Computed values

Within r2SCAN+rVV10, a surface As atom (bonded to 3 Ga, and to B of the adsorbate; 0.2 Å below the adsorbate-free surface's top heavy atom) beside intact adsorbed BF3 on clean (110)-oriented GaAs surface (coverage 0.74 per nm²) is found to have a shortest As-Ga bond distance of 2.43 Å, a max. As-Ga bond distance of 2.47 Å and an arsenic–boron bond distance to the adsorbate of 2.32 Å.